Simulation summary

YAgSn<sub>2</sub> (P4/mmm, No. 123)
functional: r2SCAN
density of states at the Fermi energy: 0.413 per eV per atom

NiBi<sub>6</sub>Br (Cm, No. 8)
functional: r²SCAN+rVV10
density of states at the Fermi energy: 0.25 per eV per atom

LiGa (P4/mmm, No. 123)
functional: r2SCAN
density of states at the Fermi energy: 0.31 per eV per atom

Ti2NbIn (P4/mmm)
functional: r2SCAN
density of states at the Fermi energy: 1.014 per eV per atom

YRhH<sub>4</sub> (C2/m, No. 12)
functional: r2SCAN
density of states at the Fermi energy: 0.199 per eV per atom

LaAcCrS<sub>4</sub> (I4mm, No. 107)
functional: r²SCAN+rVV10
density of states at the Fermi energy: 0.041 per eV per atom

Cu<sub>2</sub>AgAu<sub>7</sub>AlO<sub>2</sub> (P3m1, No. 156)
functional: r²SCAN+rVV10
density of states at the Fermi energy: 0.207 per eV per atom

Pa<sub>3</sub>Ir (I-42m, No. 121)
functional: r2SCAN
density of states at the Fermi energy: 1.55 per eV per atom

Y2RuCl2 (R-3m)
functional: r²SCAN+rVV10
density of states at the Fermi energy: 0.473 per eV per atom

HgTi<sub>2</sub>Si<sub>2</sub>N<sub>5</sub> (P-3m1, No. 164)
functional: r²SCAN+rVV10
density of states at the Fermi energy: 0.15 per eV per atom